C8H10BrNO (P-1, No. 2) by HSE06+D3 (remark: doubtful) -> mh* (harmonic average over directions) 6.709 mₑ
BaSrTl4Se4 (barium strontium thallium selenide) (P2/m, No. 10), on the lattice of BaSrTl4S4 by N12 -> mh* (harmonic average over directions) 0.298 mₑ
SiGe5 (P21/m, No. 11) by TM -> mh* (harmonic average over directions) 0.095 mₑ
Al7AsSb6 (I-4m2, No. 119) by DFT-PBEsol -> mh* (harmonic average over directions) 0.184 mₑ